formula & case & functional & remark & result \\
\hline
Ta diffusion along the coincidence interface of Ru(0001) with N-terminated TiN(111) & matched at 16:13 surface cells, rotated by 13.9°, TiN strained by 0.3% and 0.3% & RPBE & the same calculation in r2SCAN missed its lab check; an idealized interface & migration barrier of the pair of substitutional Ta and a vacancy on Ru sites (along [2-1-10]) 2.52 eV; migration barrier of the pair of substitutional Ta and a vacancy on Ru sites (along [01-10]) 2.52 eV \\
Ta diffusion along the (11$\bar{2}$2)[1$\bar{1}$00] symmetric tilt grain boundary in hcp Ru & - & r²SCAN & this method missed its lab check & migration barrier of the pair of substitutional Ta and a vacancy on Ru sites (along [1-100]) 2.12 eV; migration barrier of the pair of substitutional Ta and a vacancy on Ru sites (along [11-2-3]) 1.58 eV \\